Q: What does HSE06 give for a neutral vacancy on the Ni sublattice (site 2 of 2) in Pd2Ni3GeSi3 in No. 38 (supercell size: 36 atoms)?
A: The electronic density of states near the Fermi level (within about 0.4 eV) is 0.266 states/eV per atom.

Task: estimate the HSE06 result for intermetallic La2PdZn in No. 11.
Answer: electronic density of states near the Fermi level (within about 0.4 eV) 0.750 states/eV per atom

Task: estimate the HSE06 result for a Sb-for-Ti substitution in H-phase Ti2AlN (1 out of 16).
Answer: electronic density of states near the Fermi level (within about 0.4 eV) 0.334 states/eV per atom

Task: estimate the OFR2 result for intermetallic Y5Co2Pt in No. 69.
Answer: electronic density of states near the Fermi level (within about 0.4 eV) 0.923 states/eV per atom